Relaxed structures from a DFT study of a Si vacancy near the interface of SiO2 on Si0.75Ge0.25(110) strained to Si

They can include metastable forms and reference structures, such as a clean host or a free molecule. Learned potentials proposed many of the starting structures, and made any amorphous part.

A periodic cell (Ge24H6O73Si127, charge -2), relaxed in HSE06:
230
Lattice="10.8886 0 0 0 11.5491 0 -0.1192 0.8476 31.2664" pbc="T T T"
Si 1.504 4.099 0.573
Si 1.499 0.327 0.672
Si 7.936 2.17 0.686
Si 2.857 6.043 0.709
Si 7.965 6.09 0.659
Si 1.462 7.907 0.679
Si 2.898 2.211 0.818
Si 2.729 9.886 0.757
Si 8.059 9.947 0.828
Si 6.619 0.23 0.885
Si 6.687 4.144 0.877
Si 6.702 8.042 0.867
Si 0.001 0.305 2.545
Si 9.494 2.204 2.502
Si 0.015 4.125 2.484
Si 9.489 6.027 2.495
Ge 0.011 7.954 2.598
Si 9.53 9.93 2.642
Si 4.022 6.05 2.741
Si 3.987 9.909 2.741
Si 5.346 0.252 2.819
Si 4.049 2.187 2.826
Ge 5.393 7.997 2.824
Ge 5.407 4.131 2.852
Si 8.159 2.193 4.507
Si 1.283 4.162 4.52
Si 8.203 6.045 4.53
Si 1.236 0.269 4.581
Si 2.672 6.045 4.638
Si 1.299 7.941 4.644
Ge 8.183 9.905 4.634
Si 6.778 0.292 4.657
Ge 2.614 2.2 4.685
Si 6.859 4.131 4.702
Si 6.823 7.943 4.705
Ge 2.646 9.901 4.683
Si 10.851 0.241 6.548
Ge 9.464 2.164 6.52
Ge -0.019 4.148 6.53
Si 4.086 6.037 6.542
Si 9.498 6.086 6.502
Si 5.459 0.256 6.607
Ge 4.07 2.211 6.642
Si 5.483 4.139 6.603
Si -0.024 7.976 6.584
Si 5.44 7.967 6.609
Si 4.086 9.892 6.61
Si 9.513 9.886 6.613
Ge 1.343 0.259 8.513
Si 6.798 0.253 8.535
Si 8.146 2.168 8.523
Si 1.316 4.121 8.532
Si 6.792 4.088 8.542
Ge 2.722 6.046 8.511
Ge 8.138 6.057 8.47
Si 1.334 7.988 8.515
Si 2.734 9.869 8.541
Si 8.158 9.886 8.535
Si 2.686 2.226 8.584
Si 6.757 7.995 8.562
Si 9.541 2.162 10.44
Si 4.017 2.192 10.504
Si -0.036 4.107 10.468
Ge 5.417 4.126 10.495
Si 4.072 6.091 10.471
Ge 9.48 6.096 10.509
Si 0.036 8.009 10.486
Si 5.446 7.981 10.512
Si 4.039 9.835 10.497
Si 9.515 9.877 10.462
Si 0.018 11.761 10.518
Ge 5.41 11.799 10.492
Si 8.154 2.223 12.329
Si 2.67 2.135 12.426
Si 1.338 4.088 12.374
Si 1.379 7.985 12.44
Ge 8.092 9.836 12.397
Si 1.463 11.673 12.428
Si 6.826 11.856 12.428
Si 6.782 4.115 12.453
Ge 2.75 6.019 12.454
Ge 7.957 6.204 12.474
Si 2.925 9.759 12.574
Si 6.388 8.13 12.673
Ge 9.565 2.21 14.247
Si 4.078 2.078 14.303
Si 5.351 4.041 14.309
Si -0.009 4.186 14.291
Si 9.479 6.112 14.313
Ge 4.417 6.282 14.284
Ge 0.036 11.738 14.349
Si 5.458 11.721 14.332
Si -0.009 7.985 14.357
Si 4.657 9.472 14.428
Si 9.46 9.847 14.373
Si 1.516 4.126 16.094
Si 2.859 6.022 16.146
Ge 7.879 6.231 16.105
Si 2.773 2.139 16.23
Ge 8.207 2.251 16.241
Si 6.73 4.134 16.188
Si 6.334 8.216 16.194
Si 8.009 9.899 16.24
Ge 1.404 7.949 16.322
Si 2.921 9.831 16.258
Si 1.466 11.742 16.274
Si 6.786 11.877 16.252
Si 0.165 4.26 17.943
Si 9.431 5.996 17.915
Si 9.719 2.346 18.088
Si 9.411 9.971 18.103
Si 4.126 2.189 18.17
Si 5.476 4.106 18.172
Si 4.057 5.983 18.161
Si 10.677 7.976 18.164
Si 0.006 11.796 18.154
Si 5.454 11.792 18.196
Si 5.262 7.972 18.359
Si 3.986 9.971 18.386
O 8.63 5.494 19.282
H 3.213 2.21 19.354
O 8.746 2.743 19.374
O 0.936 4.438 19.417
O 6.448 4.045 19.521
O 3.126 5.906 19.526
O 8.579 10.149 19.534
O 6.439 11.736 19.532
O 0.794 11.616 19.602
O 3.072 10.316 19.746
O 6.112 7.673 19.784
Si 8.022 4.11 19.856
Si 1.879 5.35 20.359
Si 0.256 7.924 20.447
Si 7.456 10.871 20.422
Si 1.705 10.669 20.537
O 1.059 6.601 20.97
O 0.998 9.28 20.964
H 9.832 7.91 21.123
Si 6.138 8.205 21.292
O 6.707 9.716 21.283
O 8.293 4.154 21.433
O 8.099 11.896 21.506
O 2.414 4.483 21.62
O 4.665 8.258 21.989
O 1.859 11.452 21.951
O 6.992 7.236 22.3
O 4.89 3.958 22.513
O 3.028 2.094 22.566
Si 3.292 3.684 22.679
Si 8.694 4.613 22.895
Si 7.677 0.835 22.977
O 6.585 2.015 22.963
O 9.176 6.163 23.017
Si 2.018 0.976 23.136
Si 6.04 3.419 23.527
O 9.906 3.719 23.458
Si 8.103 7.285 23.486
O 0.65 1.684 23.644
Si 4.474 8.362 23.585
O 7.309 4.401 23.738
O 8.434 8.878 23.666
O 8.983 1.275 23.801
O 6.99 11.166 23.759
O 3.26 9.338 23.957
Si 10.159 2.3 24.183
O 2.904 4.06 24.222
O 4.099 6.901 24.196
H 0.412 9.614 24.159
O 5.844 8.914 24.266
Si 7.238 9.726 24.398
O 2.62 11.78 24.449
O 5.31 3.27 24.978
O 7.825 6.862 25.049
O 0.846 9.847 24.98
Si 2.41 10.261 24.973
Si 3.872 3.805 25.501
Si 3.593 6.707 25.723
O 10.092 2.549 25.792
O 1.995 6.946 25.849
O 7.616 9.97 25.95
O 10.271 7.13 26.153
O 9.013 4.881 26.346
O 4.002 5.236 26.253
Si 8.789 6.481 26.295
O 3.247 2.704 26.491
O 2.921 10.062 26.501
H 6.621 12.266 26.485
O 4.351 7.836 26.582
Si 0.799 7.073 26.925
Si 9.454 3.457 26.969
Si 6.784 10.903 26.991
O 5.358 10.224 27.223
Si 4.089 9.264 27.289
O 8.11 7.048 27.646
O 8.148 2.804 27.68
O 1.397 1.339 27.827
Si 2.668 2.323 27.938
O 0.891 5.827 27.933
O 1.012 8.353 27.873
O 10.499 3.638 28.192
O 7.522 10.928 28.424
O 9.901 12.059 28.595
O 2.194 3.679 28.685
O 9.705 9.464 28.744
O 3.776 1.547 28.827
Si 0.812 4.506 28.825
O 3.861 8.876 28.847
Si 7.478 3.372 29.043
O 7.412 4.967 28.959
Si 7.424 6.564 29.019
Si 0.574 12.148 28.999
O 5.951 2.879 29.131
O 5.909 7.133 29.105
Si 0.383 9.211 29.068
O 1.143 10.639 29.141
Si 8.954 10.847 29.116
Si 4.804 2.102 29.945
Si 4.761 7.989 29.869
O 8.306 7.007 30.314
O 0.699 1.34 30.43
O 8.325 2.932 30.359
O 0.575 4.86 30.384
O 0.516 8.535 30.524
O 3.773 6.994 30.676
O 8.832 10.929 30.714
O 5.508 0.939 30.813
O 3.972 3.069 30.931
O 5.518 8.999 30.871
H 3.553 10.757 30.882
H 5.596 5.025 31.024

A periodic cell (Ge24H6O73Si127, charge -3, net moment 1 μB), relaxed in HSE06:
230
Lattice="10.8886 0 0 0 11.5491 0 -0.1192 0.8476 31.2664" pbc="T T T"
Si 1.503 4.098 0.573
Si 1.499 0.327 0.672
Si 7.937 2.171 0.683
Si 2.858 6.043 0.708
Si 7.966 6.088 0.66
Si 1.462 7.908 0.681
Si 2.9 2.212 0.817
Si 2.73 9.886 0.756
Si 8.062 9.947 0.83
Si 6.621 0.23 0.885
Si 6.685 4.144 0.877
Si 6.703 8.042 0.867
Si 0.002 0.307 2.543
Si 9.493 2.207 2.498
Si 0.016 4.127 2.482
Si 9.489 6.028 2.493
Ge 0.011 7.956 2.599
Si 9.531 9.932 2.642
Si 4.021 6.052 2.74
Si 3.987 9.911 2.739
Si 5.347 0.253 2.817
Si 4.048 2.188 2.825
Ge 5.393 7.998 2.821
Ge 5.406 4.132 2.852
Si 8.16 2.196 4.505
Si 1.281 4.165 4.52
Si 8.204 6.048 4.529
Si 1.234 0.272 4.58
Si 2.669 6.049 4.636
Si 1.296 7.945 4.645
Ge 8.184 9.907 4.635
Si 6.78 0.293 4.654
Ge 2.613 2.203 4.686
Si 6.86 4.135 4.701
Si 6.821 7.946 4.703
Ge 2.646 9.905 4.682
Si 10.852 0.244 6.549
Ge 9.463 2.168 6.521
Ge -0.02 4.153 6.531
Si 4.081 6.044 6.54
Si 9.494 6.091 6.503
Si 5.46 0.257 6.604
Ge 4.076 2.213 6.639
Si 5.478 4.149 6.599
Si -0.025 7.98 6.586
Si 5.44 7.97 6.608
Si 4.085 9.895 6.608
Si 9.51 9.889 6.618
Ge 1.344 0.261 8.514
Si 6.793 0.259 8.535
Si 8.129 2.183 8.515
Si 1.326 4.117 8.527
Si 6.781 4.102 8.538
Ge 2.724 6.051 8.518
Ge 8.134 6.067 8.473
Si 1.336 7.994 8.515
Si 2.742 9.87 8.545
Si 8.15 9.888 8.538
Si 2.692 2.225 8.579
Si 6.743 8.001 8.57
Si 9.516 2.177 10.432
Si 4.017 2.2 10.504
Si -0.025 4.103 10.46
Ge 5.413 4.135 10.501
Si 4.076 6.106 10.479
Ge 9.505 6.085 10.495
Si 0.03 8.017 10.481
Si 5.463 7.985 10.544
Si 4.04 9.833 10.508
Si 9.504 9.883 10.468
Si -0.02 11.787 10.497
Ge 5.403 11.8 10.494
Si 8.133 2.206 12.334
Si 2.667 2.16 12.425
Si 1.348 4.115 12.371
Ge 7.987 6.188 12.443
Si 1.371 8.005 12.431
Ge 8.071 9.801 12.398
Si 1.415 11.722 12.393
Si 6.809 11.829 12.438
Si 6.787 4.114 12.456
Ge 2.764 6.05 12.472
Si 2.851 9.832 12.544
Si 6.4 8.062 12.72
Ge 9.556 2.213 14.246
Si 4.093 2.123 14.297
Si 5.343 4.104 14.31
Si -0.004 4.184 14.288
Si 9.486 6.098 14.305
Ge 4.454 6.393 14.306
Si -0.017 7.982 14.348
Ge 0.018 11.742 14.339
Si 5.405 11.729 14.325
Si 4.456 9.543 14.403
Si 9.451 9.842 14.367
Si 1.523 4.139 16.094
Si 2.862 6.043 16.147
Ge 7.936 6.187 16.139
Si 2.774 2.151 16.219
Ge 8.195 2.216 16.243
Si 6.743 4.117 16.186
Si 6.383 8.12 16.185
Si 8.001 9.853 16.237
Si 6.772 11.833 16.233
Ge 1.392 7.957 16.318
Si 2.856 9.874 16.267
Si 1.429 11.777 16.282
Si 9.473 5.971 17.94
Si 0.189 4.241 17.961
Si 9.713 2.339 18.098
Si 9.403 9.97 18.095
Si 4.133 2.182 18.157
Si 5.473 4.107 18.158
Si 4.067 5.993 18.153
Si 10.677 7.979 18.164
Si -0.01 11.8 18.169
Si 5.447 11.777 18.179
Si 5.321 7.954 18.329
Si 3.994 9.948 18.355
H 3.224 2.199 19.347
O 8.647 5.497 19.309
O 8.735 2.749 19.38
O 0.987 4.396 19.429
O 6.441 4.06 19.518
O 3.153 5.915 19.538
O 8.567 10.138 19.532
O 6.418 11.721 19.534
O 0.819 11.603 19.599
O 3.097 10.282 19.743
O 6.101 7.655 19.806
Si 8.013 4.117 19.856
Si 1.904 5.347 20.356
Si 0.271 7.923 20.439
Si 7.443 10.86 20.414
Si 1.732 10.652 20.525
O 1.062 6.589 20.96
O 1.017 9.273 20.977
H 9.852 7.91 21.131
Si 6.132 8.2 21.298
O 6.707 9.709 21.299
O 8.263 4.147 21.444
O 8.085 11.89 21.501
O 2.436 4.499 21.637
O 1.89 11.446 21.943
O 4.661 8.261 22.005
O 6.979 7.231 22.32
O 4.905 3.961 22.533
O 3.041 2.098 22.575
Si 3.305 3.689 22.686
Si 8.694 4.606 22.893
Si 7.678 0.828 22.972
O 6.583 2.006 22.982
O 9.174 6.156 23.022
Si 2.032 0.971 23.124
O 9.917 3.714 23.444
Si 6.052 3.414 23.544
Si 8.102 7.279 23.488
O 0.658 1.674 23.636
Si 4.478 8.359 23.597
O 8.438 8.87 23.675
O 8.99 1.27 23.788
O 7.327 4.385 23.765
O 7.001 11.163 23.77
O 3.259 9.328 23.976
Si 10.167 2.294 24.168
O 2.914 4.061 24.232
O 4.108 6.896 24.208
H 0.422 9.606 24.159
O 5.843 8.916 24.284
Si 7.243 9.721 24.403
O 2.626 11.779 24.447
O 5.32 3.27 24.997
O 0.845 9.853 24.981
Si 2.41 10.263 24.977
O 7.824 6.857 25.054
Si 3.88 3.804 25.51
Si 3.594 6.703 25.731
O 10.093 2.546 25.78
O 1.995 6.94 25.853
O 7.623 9.964 25.957
O 10.272 7.131 26.154
O 9.023 4.88 26.349
O 4.003 5.234 26.268
Si 8.79 6.478 26.296
O 3.252 2.7 26.496
O 2.917 10.069 26.509
H 6.626 12.261 26.485
O 4.344 7.837 26.592
Si 0.799 7.068 26.926
Si 9.457 3.451 26.961
Si 6.787 10.899 26.991
O 5.358 10.224 27.221
Si 4.086 9.268 27.293
O 8.112 7.046 27.647
O 8.15 2.801 27.673
O 1.398 1.335 27.825
Si 2.669 2.318 27.94
O 0.887 5.82 27.931
O 1.013 8.346 27.877
O 10.503 3.627 28.186
O 7.522 10.925 28.426
O 9.901 12.055 28.591
O 2.195 3.675 28.685
O 9.706 9.461 28.741
O 3.775 1.54 28.83
Si 0.81 4.499 28.825
O 7.405 4.964 28.947
O 3.86 8.883 28.851
Si 7.475 3.37 29.036
Si 7.421 6.561 29.017
Si 0.574 12.145 28.998
O 5.949 2.873 29.12
O 5.907 7.134 29.099
Si 0.382 9.207 29.069
O 1.142 10.636 29.136
Si 8.954 10.844 29.116
Si 4.806 2.099 29.943
Si 4.762 7.99 29.869
O 8.304 7.001 30.31
O 0.7 1.338 30.425
O 8.322 2.933 30.352
O 0.572 4.856 30.381
O 0.514 8.535 30.525
O 3.772 6.996 30.672
O 8.835 10.927 30.713
O 5.513 0.938 30.809
O 3.974 3.069 30.926
O 5.525 9.001 30.864
H 3.547 10.757 30.875
H 5.601 5.027 31.017

A periodic cell (Ge48H12O146Si255), relaxed in HSE06:
461
Lattice="10.8886 11.5491 0 -10.8886 11.5491 0 -0.1192 0.8476 31.2664" pbc="T T T"
Si 1.508 4.08 0.561
Si -2.928 6.069 0.645
Si 1.512 15.632 0.555
Si -2.926 17.618 0.647
Si 2.86 6.021 0.684
Si 1.466 7.887 0.666
Si -8.164 9.867 0.736
Si 2.73 9.864 0.742
Si -9.395 11.856 0.654
Si 1.503 11.855 0.651
Si -2.95 13.698 0.66
Si 7.929 13.7 0.657
Si 2.861 17.577 0.685
Si 1.462 19.438 0.669
Si -2.826 9.927 0.812
Si 8.056 9.926 0.814
Si -7.993 13.736 0.799
Si 2.902 13.74 0.796
Si -4.184 8.024 0.854
Si 6.702 8.02 0.856
Si -4.265 11.758 0.86
Si 6.618 11.758 0.861
Si -4.2 15.669 0.854
Si 6.683 15.674 0.857
Si -0.009 0.278 2.526
Si -1.401 2.179 2.477
Si 0.008 4.098 2.461
Si -1.399 6.003 2.477
Si 0.007 11.827 2.528
Si -1.387 13.727 2.477
Si 0.02 15.649 2.465
Si -1.397 17.548 2.476
Ge 0.014 7.93 2.582
Si -1.352 9.904 2.625
Ge 0.007 19.479 2.585
Si -1.363 21.451 2.631
Si 4.03 6.021 2.711
Si -6.902 9.884 2.718
Si 3.987 9.882 2.729
Si 4.025 17.577 2.722
Ge -5.497 7.975 2.81
Ge 5.391 7.971 2.811
Si -5.543 11.774 2.794
Si 5.343 11.773 2.799
Si -6.839 13.706 2.804
Si 4.052 13.709 2.806
Ge -5.482 15.648 2.826
Ge 5.404 15.656 2.833
Si 1.277 4.128 4.489
Si -2.688 6.019 4.507
Si -2.723 13.708 4.478
Si 8.148 13.712 4.477
Si 1.289 15.682 4.496
Si -2.689 17.557 4.503
Si 2.666 6.01 4.592
Si 1.303 7.912 4.621
Ge -2.702 9.878 4.611
Ge 8.177 9.873 4.62
Si -9.663 11.785 4.559
Si -4.104 11.809 4.624
Si 1.243 11.787 4.563
Si 6.777 11.807 4.633
Si 2.667 17.571 4.614
Si 1.295 19.465 4.624
Si -4.064 7.919 4.686
Si 6.825 7.909 4.684
Ge -8.248 9.874 4.657
Ge 2.649 9.87 4.675
Ge -8.285 13.714 4.653
Ge 2.616 13.72 4.662
Si -4.029 15.64 4.674
Si 6.857 15.656 4.68
Ge -1.439 2.125 6.488
Ge -0.038 4.105 6.487
Si 4.086 5.989 6.479
Si -1.39 6.058 6.473
Si 10.836 11.749 6.523
Si -0.023 11.751 6.532
Ge -1.41 13.673 6.488
Ge -0.013 15.66 6.503
Si -1.386 17.596 6.463
Si 4.079 17.565 6.516
Si -5.452 7.941 6.587
Si -0.022 7.946 6.558
Si 5.431 7.921 6.577
Si -6.808 9.864 6.581
Si -1.37 9.854 6.587
Si 4.095 9.856 6.601
Si -5.426 11.767 6.569
Si 5.461 11.771 6.583
Ge -6.829 13.702 6.604
Ge 4.082 13.725 6.61
Si -5.418 15.634 6.564
Si 5.472 15.668 6.574
Si -0.033 19.493 6.561
Si -1.389 21.397 6.604
Ge -2.751 6.033 8.439
Ge 2.69 5.985 8.412
Ge -2.763 17.555 8.411
Si 1.315 4.047 8.464
Si 6.752 7.945 8.523
Si -4.131 7.975 8.537
Si 1.349 7.957 8.477
Si -8.161 9.83 8.513
Si 2.763 9.823 8.549
Si 8.125 9.847 8.521
Si -2.723 9.859 8.509
Ge -9.593 11.744 8.507
Si -4.084 11.769 8.493
Ge 1.373 11.763 8.491
Si 6.786 11.776 8.518
Si -8.219 13.702 8.541
Si -2.726 13.674 8.488
Si 8.12 13.7 8.483
Si -4.095 15.583 8.491
Si 1.341 15.616 8.491
Si 6.78 15.621 8.507
Ge 2.711 17.569 8.486
Si 1.32 19.512 8.491
Si 2.711 13.731 8.554
Si 4.052 6.017 10.337
Si -1.405 2.144 10.405
Si -0.002 4.043 10.408
Ge -1.316 6.034 10.411
Si 0.065 7.992 10.449
Si -1.341 9.858 10.422
Ge -5.48 11.766 10.44
Si -1.33 13.648 10.406
Si -6.881 13.697 10.45
Ge -5.472 15.617 10.436
Si -0.003 15.585 10.419
Ge -1.346 17.561 10.383
Si 4.078 17.604 10.439
Si -0.009 19.531 10.447
Si 5.411 7.891 10.454
Si -5.453 7.952 10.488
Si -6.858 9.819 10.474
Si 4.065 9.795 10.532
Si 0.063 11.73 10.497
Ge 5.406 11.771 10.483
Si 4.014 13.715 10.493
Ge 5.418 15.64 10.469
Si -1.499 21.338 10.503
Si -0.116 23.275 10.479
Si 1.352 4.076 12.333
Ge 2.726 6.034 12.294
Si -9.566 11.76 12.347
Si -2.714 13.656 12.296
Si 8.139 13.692 12.333
Ge -2.734 6.017 12.389
Si -4.128 7.956 12.438
Si 1.385 8.001 12.42
Si -8.191 9.867 12.416
Ge -2.699 9.854 12.389
Si 1.481 11.689 12.445
Si -4.096 11.778 12.388
Si -8.221 13.689 12.368
Si 2.688 13.702 12.43
Si -4.062 15.539 12.361
Si 1.312 15.623 12.368
Si 6.793 15.602 12.416
Ge -2.778 17.532 12.352
Ge 2.671 17.59 12.359
Si 1.289 19.542 12.415
Ge 7.942 9.697 12.508
Si 6.764 11.778 12.453
Si 6.437 7.674 12.556
Si 2.93 9.763 12.612
Ge 4.468 6.266 14.006
Ge -1.328 2.232 14.238
Si -6.823 13.719 14.249
Ge -1.347 13.748 14.238
Si -5.438 15.616 14.241
Si 0.065 4.172 14.282
Si -1.319 6.073 14.299
Si 0.025 7.982 14.345
Si -5.46 11.821 14.298
Si 4.058 13.697 14.337
Si 5.432 15.603 14.325
Si -0.025 15.721 14.297
Si -1.428 17.628 14.305
Ge 4.108 17.606 14.329
Ge -0.016 23.3 14.321
Si -5.454 8.03 14.388
Si -6.852 9.914 14.374
Si -1.371 9.853 14.378
Ge 0.053 11.769 14.362
Si 5.453 11.812 14.399
Si -0.059 19.52 14.355
Si -1.465 21.385 14.39
Si 4.374 9.73 14.716
Si 1.634 4.229 16.047
Si 2.994 6.189 16.055
Si 1.446 15.682 16.134
Ge -3.052 17.81 16.077
Ge -2.789 6.102 16.177
Si 6.337 8.325 16.221
Si -2.798 9.936 16.248
Si -4.127 11.856 16.228
Si -8.092 13.744 16.201
Ge -2.696 13.791 16.24
Si -4.17 15.697 16.197
Si 6.769 15.687 16.234
Ge 1.4 7.997 16.327
Si 8.023 9.961 16.271
Si -9.526 11.865 16.283
Si 1.384 11.878 16.346
Si 6.805 11.932 16.294
Si 2.778 13.761 16.285
Ge 8.25 13.821 16.256
Si 2.731 17.605 16.261
Si -4.193 8.05 16.386
Si -8.177 9.937 16.355
Si 2.757 9.971 16.441
Ge 1.291 19.537 16.354
Si -1.518 17.591 17.93
Si 0.301 4.286 17.962
Si -1.311 5.99 18
Si 0.102 15.837 17.987
Si -1.115 2.401 18.094
Si 4.097 6.053 18.134
Si -1.449 10.004 18.145
Si -1.234 13.923 18.148
Si -0.162 8.011 18.2
Si -5.427 11.814 18.185
Si 5.469 11.851 18.235
Si -6.768 13.75 18.159
Si 4.139 13.787 18.222
Si -5.446 15.682 18.178
Si 5.5 15.692 18.206
Si 4.048 17.542 18.195
Si -0.267 19.549 18.226
Si -1.497 21.558 18.162
Si -0.019 23.397 18.2
Si -0.026 11.862 18.251
Si -5.61 7.965 18.363
Si 5.252 8.048 18.387
Si -6.892 10 18.363
Si 3.978 10.053 18.459
O -2.092 2.837 19.347
O -2.182 5.557 19.335
H -7.702 13.745 19.323
O -2.351 17.086 19.263
O 1.054 4.377 19.44
O 3.082 6.01 19.425
H 3.228 13.811 19.404
O -2.245 14.339 19.381
O 0.916 16.037 19.423
O -2.33 10.124 19.54
O -4.434 11.734 19.497
O -4.513 15.645 19.543
O 6.497 15.68 19.524
O 3.116 17.485 19.545
O 8.559 10.183 19.575
O -10.031 11.624 19.573
O 0.83 11.648 19.64
O 6.453 11.791 19.555
O -7.769 10.312 19.736
O -4.805 7.694 19.795
O 6.129 7.767 19.776
O 3.128 10.401 19.834
Si -2.82 4.176 19.891
Si -2.939 15.713 19.891
Si 1.939 5.377 20.361
Si -3.442 10.875 20.434
Si 1.875 16.916 20.394
Si 0.301 7.951 20.487
Si -9.132 10.689 20.542
Si 7.449 10.922 20.476
Si 0.264 19.499 20.507
Si 1.735 10.714 20.607
O 1.044 20.849 20.936
O 1.067 6.594 20.961
O 1.062 9.296 20.968
O 1.058 18.167 21
H -1.025 7.948 21.131
H -1.044 19.514 21.185
Si -4.773 8.218 21.318
Si 6.137 8.252 21.316
O -4.216 9.733 21.274
O 6.676 9.774 21.31
O -2.628 15.773 21.447
O -2.569 4.16 21.459
O -2.796 11.912 21.49
O 8.104 11.949 21.533
O 2.552 4.561 21.6
O 2.426 16.026 21.617
O -8.962 11.49 21.924
O -6.248 8.265 21.997
O 4.656 8.266 21.988
O 1.874 11.494 21.999
O -3.901 7.246 22.296
O -3.879 18.818 22.283
O -7.845 13.684 22.534
O -5.938 15.518 22.535
O 4.908 15.548 22.525
O 3.076 13.66 22.589
Si -7.536 15.26 22.688
Si 3.314 15.253 22.701
Si -2.171 4.632 22.927
Si -2.185 16.191 22.92
O -1.706 6.189 23.008
Si -3.177 12.393 22.985
Si 7.686 12.424 23.019
O -4.256 13.583 22.987
O 6.589 13.598 22.99
O -1.706 17.742 23.024
Si -8.838 12.557 23.128
Si 2.057 12.561 23.19
O -0.965 15.28 23.426
O -0.951 3.748 23.476
Si -2.789 7.297 23.491
Si -2.783 18.864 23.494
O 0.675 1.708 23.618
Si -6.436 8.378 23.601
Si 4.459 8.378 23.593
Si -4.81 14.975 23.572
Si 6.049 15.004 23.554
O -2.466 8.886 23.663
O 0.705 13.298 23.677
O -2.463 20.455 23.672
O -3.561 4.427 23.755
O -3.871 11.179 23.758
O 7.001 11.198 23.781
O -1.845 12.821 23.762
O 8.998 12.865 23.819
O -3.546 15.962 23.786
O -7.661 9.338 23.971
O 3.231 9.334 23.964
Si -0.694 2.318 24.191
O 2.935 4.076 24.219
O 4.105 6.909 24.194
O -5.056 8.94 24.249
O 5.835 8.944 24.246
Si -0.703 13.87 24.177
O 2.908 15.642 24.23
O 4.095 18.459 24.201
Si -3.653 9.738 24.405
Si 7.232 9.751 24.412
O -8.218 11.821 24.435
O 2.67 11.81 24.489
H 0.413 9.197 24.801
O 0.808 10.067 24.847
H 0.402 20.78 24.846
O 0.806 21.647 24.837
Si -8.487 10.312 24.965
Si 2.402 10.288 24.977
O -5.562 14.824 25.008
O 5.313 14.865 24.999
O -3.05 6.867 25.052
O -3.06 18.433 25.052
Si -7.006 15.362 25.516
Si 3.867 15.381 25.52
Si 3.606 6.718 25.727
Si 3.589 18.279 25.731
O -0.75 2.56 25.798
O 2.005 6.974 25.849
O -0.803 14.119 25.779
O 1.987 18.534 25.847
O -3.286 9.967 25.958
O 7.597 9.972 25.967
O -0.594 7.153 26.141
O -0.606 18.717 26.146
O -1.833 4.891 26.343
O 4.002 5.247 26.263
Si -2.078 6.486 26.293
O -1.847 16.455 26.345
O 3.979 16.81 26.277
Si -2.09 18.05 26.295
O 2.898 10.032 26.502
O -7.991 10.069 26.494
H -4.232 12.283 26.495
H 6.636 12.282 26.509
O -7.652 14.26 26.489
O 3.24 14.267 26.491
O 4.376 7.846 26.576
O -6.534 7.865 26.573
Si 0.814 7.05 26.938
Si 0.803 18.608 26.941
Si -1.418 3.459 26.966
Si -4.108 10.915 26.997
Si 6.772 10.915 27.008
Si -1.438 15.019 26.961
O -5.555 10.271 27.206
O 5.332 10.259 27.223
Si -6.808 9.292 27.282
Si 4.087 9.268 27.289
O -2.754 7.045 27.646
O -2.765 18.606 27.648
O -2.752 14.366 27.653
O 8.149 14.36 27.652
O -9.492 12.87 27.821
O 1.393 12.873 27.816
O 0.904 5.788 27.912
O 1.014 8.328 27.889
Si -8.222 13.855 27.933
Si 2.662 13.859 27.932
O 0.892 17.347 27.916
O 1.012 19.887 27.889
O -0.395 3.62 28.21
O -0.401 15.173 28.195
O -3.379 10.908 28.436
O 7.506 10.913 28.445
O -0.995 12.044 28.584
O 9.892 12.046 28.586
O 2.194 3.651 28.703
O -1.187 9.448 28.733
O 2.186 15.205 28.698
O -1.19 21 28.737
Si 0.815 4.481 28.828
O -7.024 8.89 28.841
O 3.859 8.868 28.844
O -7.109 13.075 28.812
O 3.772 13.078 28.815
Si 0.806 16.033 28.824
O -3.492 4.961 28.948
Si -3.462 6.558 29.007
Si -10.323 12.135 28.989
Si 0.568 12.133 28.985
Si -3.415 14.918 29.024
Si 7.474 14.915 29.017
O -3.473 16.514 28.957
Si -3.459 18.111 29.012
O -4.971 7.142 29.091
Si 0.375 9.198 29.07
O 1.137 10.624 29.142
Si -1.938 10.831 29.107
Si 8.948 10.834 29.113
O -4.94 14.424 29.121
O 5.953 14.407 29.112
O -4.973 18.679 29.098
Si 0.372 20.75 29.075
O 1.133 22.176 29.152
Si -6.126 7.99 29.851
Si 4.759 7.973 29.857
Si -6.081 13.631 29.926
Si 4.807 13.63 29.924
O -2.58 6.989 30.308
O -2.564 14.466 30.338
O 8.322 14.473 30.338
O -2.577 18.549 30.311
O 0.574 4.858 30.38
O -10.202 12.879 30.422
O 0.692 12.873 30.42
O 0.568 16.404 30.379
O 0.502 8.521 30.528
O 0.498 20.068 30.53
O 3.77 6.968 30.654
O -2.043 10.909 30.71
O 8.846 10.912 30.717
O 3.773 18.539 30.656
O -5.373 12.466 30.792
O 5.506 12.464 30.796
O -5.377 8.989 30.873
O 5.503 8.976 30.878
H -7.331 10.739 30.87
H 3.57 10.732 30.882
O -6.911 14.589 30.926
O 3.984 14.597 30.924
H -5.298 16.552 31.009
H 5.582 16.563 31.014
